Calculated properties

TaCo₂In (space group Fm3̄m, #225) | PBEsol | density of states within about 0.4 eV of the Fermi energy 0.564 states/eV per atom | spin polarization P close to the Fermi level -9.28 % | arithmetic mean of the Voigt and Reuss shear moduli 90.62 GPa | Hill-averaged Young's modulus 236.8 GPa | single-crystal elastic constant C11 287.7 GPa | single-crystal elastic constant C12 162.3 GPa
Sr2RhAuC (space group P4/mmm) | LDA | density of states within about 0.4 eV of the Fermi energy 0.381 states/eV per atom
PbSbO2I (space group Cmcm), (100) surface, 5.7 Å film | MACE-MPA-0 (machine-learned potential) | surface energy 0.33 J/m2
Sr₃LaFe₄O₁₂ (space group Im3̄m, #229), neutral La-on-Sr antisite, 40-atom simulation cell | BEEF-vdW | density of states within about 0.4 eV of the Fermi energy 0.352 states/eV per atom | total spin moment m_s of the cell 27.63 μB | max. atomic spin moment m_s 2.917 μB
In3GaSb4 (space group C2), Se substituting for Sb (site 1 of 2), 1 in 12 | r2SCAN | unit-cell edge length a 18.11 Å | unit-cell edge length b 3.229 Å | lattice parameter c 8.085 Å | doped-site bond distance d_avg, averaged over the 6 nearest neighbours 3.040 Å | relative change in volume per atom -0.338 %
HfNb₂Sb (space group Cmcm, #63) | LDA (VWN) | density of states within about 0.4 eV of the Fermi energy 0.744 states/eV per atom
alpha-VIr (space group Cmmm, #65), (100) face, 5.8 Å thin film | r2SCAN+SOC | density of states within about 0.2 eV of the Fermi energy 0.988 states/eV per atom
Fe₃Co₂PtNi₆ (space group P3m1, #156) | PBEsol | density of states within about 0.4 eV of the Fermi energy 1.225 states/eV per atom | spin polarization P close to the Fermi level -52.87 % | arithmetic mean of the Voigt and Reuss shear moduli 69.46 GPa | Hill-averaged Young's modulus 188.8 GPa | single-crystal elastic constant C11 387.9 GPa | single-crystal elastic constant C12 166.2 GPa